DFT results

Q: What does r2SCAN give for the P_Si–B_Si complex in β-silicon nitride (charge 0, C1 symmetry, local vibrational mode: the highest of 6, mostly of atoms other than the defect's P and B, in a phonon gap) (remark: its lab check passed, but had no case like this)?
A: The harmonic wavenumber is 832 cm-1.

Task: estimate the rev-vdW-DF2 result for the band of the bend of CH bonded to two C and Ru (mixed with the skeletal bend at CH bonded to two C and Ru; the 5th highest in wavenumber of 5 such; 6 modes per cell) at the reacting site after the step O-H* + Ru(EtCp)(dmpd) → O-Ru(EtCp)* + Hdmpd (dmpd = 2,4-dimethylpentadienyl) on α-cristobalite SiO2(101) surface with 4.9 single silanol groups per nm² (1.6 nm² cell) (remark: such values missed their lab check in r2SCAN+rVV10; the product may have lower forms).
Answer: harmonic wavenumber (intensity-weighted mean) 822 cm-1

Task: estimate the r2SCAN+rVV10 result for the band of the antisymmetric C-H stretch of CH3 bonded to N (the higher in wavenumber of 2 such; 2 modes per cell) at the reacting site after the step O-H* + SiMe2(NMe2)2 → O-SiMe2(NMe2)* + HNMe2 on hydroxylated α-Al2O3(0001) with a bridging OH density of 15.3 nm⁻² (1.4 nm² cell) (remark: such values missed their lab check in r2SCAN+rVV10; the product may have lower forms).
Answer: harmonic wavenumber (intensity-weighted mean) 3111 cm-1, anharmonic wavenumber (Morse estimate) 2977 cm-1 and harmonic wavenumber with D in place of H 2301 cm-1

Task: estimate the PBEsol result for the band of the Si-H stretch of SiH bonded to Ge and two Si (one mode per cell) at the reacting site before the step SiH2Cl2(g) → SiH2Cl* + Cl* (at two bonded surface atoms (bare Ge and bare Ge)) on otherwise hydrogen-covered silicon (110) face (1.3 nm² cell).
Answer: harmonic wavenumber 2061 cm-1

Task: estimate the rev-vdW-DF2 result for the band of the bend of OH bonded to two Hf (the higher in wavenumber of 2 such; one mode per cell) at the reacting site before the step O-H* + ZnEt2 → O-ZnEt* + C2H6 on HfO2(-111) (monoclinic, hydroxylated, terminal OH 2.3/nm², bridging OH 2.3/nm²) (1.3 nm² cell) (remark: such values missed their lab check in r2SCAN+rVV10).
Answer: harmonic wavenumber 1080 cm-1

Task: estimate the ωB97X-D3(BJ) result for gaseous BBr2⁻ (singlet, anion of: boron dibromide).
Answer: harmonic wavenumber (mode 1 of 3 in ascending order) 146 cm-1, harmonic wavenumber (mode 2 of 3 in ascending order) 418 cm-1 and harmonic wavenumber (mode 3 of 3 in ascending order) 460 cm-1

Q: What does RPBE at r2SCAN's lattice give for the C_i–B_Si complex in 4H-silicon carbide (4H polytype, charge -1, Cs symmetry, local vibrational mode: the 2nd highest of 3)?
A: The harmonic wavenumber is 1051 cm-1.

Task: estimate the PBEsol result for the band of the bend of PH bonded to two In and P (the lower in wavenumber of 2 such; 4 modes per cell) on InP(100)-(2×2), ending in P dimers with one H each (1.4 nm² cell).
Answer: harmonic wavenumber (intensity-weighted mean) 538 cm-1

Task: estimate the r2SCAN+rVV10 result for the band of the bend of NH bonded to three Al (the lower in wavenumber of 2 such; one mode per cell) at the reacting site before the step N-H* + MoO2Cl2 → N-MoO2Cl* + HCl on AlN(10-10) with 1 ML NH2 atop surface Al and 1 ML H atop surface N (one per site) (0.9 nm² cell).
Answer: harmonic wavenumber 950 cm-1 and harmonic wavenumber with D in place of H 752 cm-1

Task: estimate the RPBE result for the Nb_Mo–N_S complex in molybdenite (molybdenum disulfide) (P63/mmc) (2H polytype, at the measured lattice, charge 0, Cs symmetry, local vibrational mode: the 3rd highest of 4).
Answer: harmonic wavenumber 537 cm-1

Q: What does r2SCAN+rVV10 give for the band of the skeletal bend at CH bonded to two C (mixed with the skeletal bend at C bonded to two C and N; the 3rd highest in wavenumber of 5 such; one mode per cell) at the reacting site after the step aniline → NHPh* + H* (aniline dissociates at a bond to H) on uncovered (111) face of copper (0.9 nm² cell) (remark: such values missed their lab check in r2SCAN+rVV10; the product may have lower forms)?
A: The harmonic wavenumber is 700 cm-1.